Calculated properties

Formula; Case; Theory; Remark; Result
alpha-alumina; N replacing O, charge +2, spin 1/2, about C1 symmetry, nucleus: O with 4 Al at 1.85 to 2.01 Å, 2.41 Å from the atom with the most spin; DD-PBE0 on HSE06 geometries; -; "¹⁷O isotropic hyperfine coupling constant -16.5 MHz; uniaxial hyperfine constant b of the oxygen-17 nucleus (A∥ = a + 2b) -13.4 MHz; oxygen-17 quadrupole coupling constant (QCC) 2.31 MHz; Voronoi spin population of the atom 0.073 electrons"
Si0.5Ge0.5(100)-(2×1), with one H on each dimer atom; band of the Ge-H stretch of GeH bonded to Ge and two Si (one mode per cell) at the reacting site before the step Si-H* + MoO2Cl2 → Si-MoO2Cl* + HCl, 1.2 nm² cell; rev-vdW-DF2; one random arrangement of the alloy; mean bond length ⟨r⟩ of the stretching bonds 1.555 Å
4H-silicon carbide; Cl interstitial, with the pure elements as reservoirs; DFT-HSE06; "a lower state may be missing; not checked against measurements"; "formation energy ΔE_f with the Fermi level at the center of the bandgap 8.21 eV; stable charge state q at midgap E_F 1 e; defect formation energy at the valence band maximum (q = +1) 6.64 eV; defect formation energy at the valence band maximum (q = 0) 9.45 eV; defect formation energy at the valence band maximum (q = -1) 12.36 eV"
a-InZnO (In:Zn = 1:1); "H atom (neighbours In at 1.80 Å (which has 4 O); nearest O at 2.47 and 2.69 Å) at interstitial H (charge -1; as H on metal; nearest metals In at 1.8 Å, Zn at 2.3 Å, Zn at 2.7 Å, Zn at 2.9 Å and Zn at 3.0 Å)"; DFT-r2SCAN; "such values missed their lab check, which had only other elements; a learned potential made the glass; usually not the lowest form at this charge; includes a lasting rearrangement of the glass"; "²H quadrupolar coupling constant (C_Q) 0.050 MHz; electric field gradient asymmetry parameter 0.02"
amorphous Si3N4 with 4.3 NH2 and 4.3 NH per nm²; "reaction Mo(CO)6 → Mo(CO)5* + CO at a full inhibitor layer of HCOOH (bound by HCOOH + NH2* → CHO2* + NH3; 4.3 per nm²), less one molecule per cell,, 1.16 nm² cell"; r2SCAN+rVV10; "one patch of a glass that a learned potential made; the slab has a lower form"; "reacting Mo···N separation at the transition state 2.95 Å; reacting Mo···C separation at the transition state 2.83 Å"
Ru(0001)-(2×2) with 0.25 ML of O in hcp sites; "C atom (in C2H6N; bonded to 3 H and N; C-N 1.46 Å) of the adsorbed product of the step Ti(NMe2)4 → Ti(NMe2)3* + NMe2*, coverage 0.99 per nm²"; PBEsol ΔSCF on r2SCAN+rVV10 geometries; "not checked against measurements; the product may have lower forms"; C 1s binding energy shift with respect to C bound to 3 H and one N in gas-phase TDMAT (work function of the adsorbate-free surface added) -0.11 eV
amorphous Ga-Zn oxide (Ga:Zn = 1:2); "O atom (bonded to 1 Ga and 2 Zn; to 2 Ga and 2 Zn without the defect; 2.83 Å from the defect) at interstitial H (charge -1; as a hydroxyl; nearest metals Zn at 2.3 Å, Zn at 2.4 Å, Ga at 2.6 Å, Ga at 2.6 Å and Ga at 2.9 Å)"; LAK on r2SCAN geometries; "such values missed their lab check; a learned potential made the glass; metals trap two of the electrons, and in HSE06 such forms are almost never as stable as charge +1"; ¹⁷O quadrupole coupling C_Q (eQV_zz/h) -3.53 MHz
first transition state in the aqueous cleavage of the Si-N bond of Si(NHSiH3)3-NH2 (a cluster model of silicon nitride) by acid hydrolysis with H3O⁺; "3 further explicit waters, etchant at 1 mol/L, associative path; at this point: Si-O forms"; B3LYP-D4/C-PCM; -; "length of the Si–N bond to the leaving group 1.925 Å; unsigned wavenumber of the imaginary mode 76 cm^-1; Si-O distance (forming bond) 2.232 Å; angle of the bond being formed to the leaving-group bond 177 deg"
R3m InGaZnO₄ with 11.1% of the In atoms replaced by Zr (1.4×10²¹ cm⁻³); crystal with Ga and Zn in separate layers, periodic array of neutral dopants, at the undoped r2SCAN lattice, no spin-orbit coupling; DFT-r2SCAN; not checked against measurements; calculated E_g (undoped host) 1.749 eV
H₂ on Si(100)(2×1) with a single NH₂ and a single H on each dimer, the NH₂ groups aligned on one side of the row; coverage 0.85 per nm², intact; ωB97M-V//r2SCAN+rVV10; not checked against measurements; adsorption energy, negative when adsorption is favourable -0.07 eV
unsupported 8-cation-layer (111) slab cleaved from ferroelectric o-HfO₂ (Pca21); polar axis c, with 1 × (OH⁻ added on the positive face and H⁺ added on the negative face) per 45 Å² cell; r2SCAN+rVV10; not checked against measurements; "average net cation charge from Bader analysis in cation layer 1, counted from the face with positive bound charge 2.65 e; average net cation charge from Bader analysis in cation layer 2, counted from the face with positive bound charge 2.66 e; average net cation charge from Bader analysis in cation layer 3, counted from the face with positive bound charge 2.67 e; average net cation charge from Bader analysis in cation layer 4, counted from the face with positive bound charge 2.66 e; average net cation charge from Bader analysis in cation layer 5, counted from the face with positive bound charge 2.66 e; average net cation charge from Bader analysis in cation layer 6, counted from the face with positive bound charge 2.66 e"
amorphous In-Ga oxide (In:Ga = 1:2); "O atom (bonded to 2 In and 2 Ga; 3.23 Å from the defect) at an O vacancy (charge 0; the missing O was bonded to 1 In and 3 Ga; nearest metals In at 1.8 Å, Ga at 1.9 Å, Ga at 2.3 Å, Ga at 2.3 Å and Ga at 3.2 Å)"; LAK on r2SCAN geometries; "such values missed their lab check; a learned potential made the glass"; ¹⁷O quadrupole coupling C_Q (eQV_zz/h) -2.42 MHz